Computed values

Compound  Symmetry  Case  Method  Remark  d_min(C-N) [Å]  C offset from the closest perfect-lattice N position (a vacancy) [Å]  d(C–nearest vacant Ta site) [Å]
Ta5N6  P63/mcm  C trapped at a vacancy of Ta, the lowest of the inequivalent Ta sites, C next to 1 N, host N/Ta displaced off the lattice sites  r2SCAN  the real crystal is probably full of vacancies, unlike this ideal one  1.37  0.27  2.2